First-principles data

Ta<sub>11</sub>Cr [Cmmm, no. 65] was studied in MACE-MPA-0 (machine-learned potential), where its bulk modulus equals 209 GPa.